According to BSE on r²SCAN, monoclinic zirconium(IV) molybdate (space group C2/c, #15) has an O K-edge XLD of 2.19 Mb and an energy of the first O K-edge peak below the conduction band minimum (BSE) of 1.8 eV.
According to Boltzmann equation in r²SCAN+U, monoclinic CoTi₂O₂(PO₄)₂ (space group P2₁/c, #14) has a κC/(κP + κC) at T = 300 K (r2SCAN+U phonon BTE) of 12.69 % and an average phonon linewidth-to-frequency ratio at 300 K from the Boltzmann transport equation with r2SCAN+U of 1.79 %.
According to r2SCAN, the (100) surface of Y4AsS3 (space group I4/mmm) has a workfunction of 2.42 eV.
According to r²SCAN, quasi-harmonic to first order, chalcopyrite zinc germanium diphosphide has an average linear CTE at 300 K (r2SCAN) of 6.4 10⁻⁶/K, a r2SCAN average linear TEC in the range 300–1000 K of 7.3 10⁻⁶/K, a r2SCAN Grüneisen parameter γ at 300 K of 0.87, a r2SCAN thermal pressure coefficient at 300 K of 1.59 MPa/K, an axial thermal expansivity along a at T = 300 K from r²SCAN of 7.1 10⁻⁶/K and a r2SCAN lattice thermal expansion coefficient (1/b)(db/dT) at 300 K of 7.1 10⁻⁶/K. Experimentally, it has a linear thermal expansion coefficient of 7.8 10⁻⁶/K (tetragonal, single crystal, along a) and a linear thermal expansion coefficient of 5 10⁻⁶/K (tetragonal, single crystal, along c).
According to HSE06, Ag2PbO2 (space group C2/c) has a calculated electronic band gap of 2.25 eV.
According to r2SCAN, Mg3Au2Ga (space group P-3m1) has an enthalpy of formation of -0.45 eV/atom.
According to r²SCAN+U, Fe8O9 (space group P-1) has a maximum atomic magnetic moment μ_max of 3.95 μB, a net magnetization of 0.00 T and a FM stabilisation energy against the most favourable competing order of -49 meV per magnetic atom.
According to r2SCAN, A15 V₃Sb has a D_calc of 7.69 g/cm^3 and a total density of states (TDOS) at EF of 0.43 per eV per atom.